Simulation summary

PBEsol+D3(BJ) run on C10H7F2N3O [P-1, No. 2] finished: calculated band gap E_g = 3.21 eV